Calculated properties

A Ta atom (bonded to 5 Cl, and to O of the surface) of intact adsorbed TaCl5 on (101) surface of α-cristobalite SiO2 with a single-silanol density of 4.9 nm⁻² (adsorbed at an areal density of 0.61/nm²) was studied in PBEsol ΔSCF on r2SCAN+rVV10 geometries (remark: not checked against measurements; less sure for a transition metal in a compound), where its Ta 4f7/2 CLS relative to Ta coordinated to 5 Cl in an isolated TaCl5 molecule equals -0.88 eV.

single Mg atom on unsupported 1H-phase WSe2 monolayer with one substitutional O at an upper-face Se site (adsorption geometry, approach from the underside) was studied in r2SCAN+rVV10, where its Bader charge on the Mg atom equals 0.38 e, its Hirshfeld spin population of Mg, N↑ − N↓ equals 0.00 Bohr magnetons, its M_tot equals 0 Bohr magnetons and its minimum Mg–Se separation equals 3.17 Å.

Within LAK, Ba3Pt4Al4 (space group Cmcm, #63) (relaxed using the r2SCAN functional, b the shortest axis and c the longest) is found to have an average carrier speed at the Fermi level of 4.04 ×10⁵ m/s.

the gas-phase dissociative ionization e⁻ + GaH2(NH2) → GaH(NH2)⁺ + H + 2 e⁻ was studied in r2SCAN-D4//ωB97X-D3(BJ) (remark: not checked against measurements), where its thermodynamic threshold energy at 0 K equals 10.29 eV.

the surface reaction BH(ads) → B(ads) + H(ads) on Ru(10-15) was studied in optB88-vdW//rev-vdW-DF2 (remark: the same calculation in rev-vdW-DF2 missed its lab check), where its ETS − EIS, with the adsorbed reactant as initial state equals 0.18 eV.

Within r2SCAN-D4//ωB97X-D3(BJ), the gas-phase dissociative ionization e⁻ + WCp(CO)2 → WCp(CO) + CO⁺ + 2 e⁻ (remark: not checked against measurements; a ground state's spin is unsure) is found to have a thermodynamic threshold energy at 0 K of 16.52 eV.

the gas-phase dissociation HfI(NMe2)3 → HfI(NMe2)2 + NMe2 was studied in r2SCAN-D4//ωB97X-D3(BJ) (remark: not checked against measurements), where its dissociation energy at 0 K equals 4.04 eV.

A free-standing 1.13 nm thick (110) film of CuAl2 (space group I4/mcm, #140) (11 atomic layers thick, Al surface and Cu subsurface layers on each side, 0.77 Å apart before relaxation) was studied in PBEsol on rescaled r2SCAN geometries (remark: this method missed its lab check on elements' work functions), where its workfunction ϕ equals 4.32 eV.